Calculations on strontium tungsten oxide (SrWO4) [I4_1/amd, tetragonal] with SevenNet-0 (machine-learned potential) yield a Voigt–Reuss–Hill shear modulus of 20.05 GPa, an aggregate Young's modulus Y (VRH) of 54.02 GPa, an elastic constant C11 of 109.9 GPa, an elastic constant C12 of 25.67 GPa, an elastic constant C13 of 37.10 GPa and an elastic constant C33 of 111.9 GPa.